First-principles data

Si3As4 [P-43m], -3% uniaxial strain along [111]; PBEsol; ΔE vs. the undeformed cell 7.642 meV per atom; uniaxial normal stress (compression negative) -3.839 GPa
Au12Zn3Cu [Im-3m, No. 229], -1.2% equibiaxial strain in (001); r2SCAN; ΔE vs. the undeformed cell 1.538 meV per atom; mean in-plane stress (negative in compression) -0.820 GPa
ZrTi2NiSi4 [Pm, No. 6], -1.2% equibiaxial strain in (001); PET-OMat-S (machine-learned potential); ΔE vs. the undeformed cell 2.360 meV per atom; mean in-plane stress (negative in compression) -2.153 GPa
Y4HfRh5 [P4/mmm], +0.5% uniaxial strain along [001]; PET-OMat-S (machine-learned potential); ΔE vs. the undeformed cell 0.127 meV per atom; uniaxial normal stress (compression negative) 0.417 GPa
Ca3SiO [Imma, No. 74], uniaxial strain ε = +1% along [010]; PBEsol; ΔE vs. the undeformed cell 0.658 meV per atom; uniaxial normal stress (compression negative) 1.153 GPa
Yb2AgAuIn4 [Amm2], +3% uniaxial strain along [010]; PBEsol; ΔE vs. the undeformed cell 4.440 meV per atom; uniaxial normal stress (compression negative) 2.201 GPa
CdHg3Zn3Te7 [R3m, No. 160], +1.2% equibiaxial strain in (0001); PBEsol; ΔE vs. the undeformed cell 2.104 meV per atom; mean in-plane stress (negative in compression) 0.927 GPa
Pd2Ge [P4/nmm, No. 129], -2.4% equibiaxial strain in (001); PET-MAD-S 1.6 (machine-learned potential); ΔE vs. the undeformed cell 13.62 meV per atom; mean in-plane stress (negative in compression) -6.087 GPa
BaHfAsPO8 [Cm, No. 8], +0.8% equibiaxial strain in (100); r2SCAN; ΔE vs. the undeformed cell 0.779 meV per atom; mean in-plane stress (negative in compression) 1.289 GPa
Ca2Al2Te5 [P-3m1, No. 164], -0.8% equibiaxial strain in (0001); rev-vdW-DF2; ΔE vs. the undeformed cell 0.931 meV per atom; mean in-plane stress (negative in compression) -0.558 GPa
MnFe2Ni [P4/mmm], +0.8% biaxial strain in the (001) plane; MEAM (force field); ΔE vs. the undeformed cell 0.624 meV per atom; mean in-plane stress (negative in compression) 1.054 GPa
Cd2Sn2PSb3 [C2, No. 5], -2.4% equibiaxial strain in (001); MACE-MPA-0+D3(BJ) (machine-learned potential); ΔE vs. the undeformed cell 4.774 meV per atom; mean in-plane stress (negative in compression) -0.970 GPa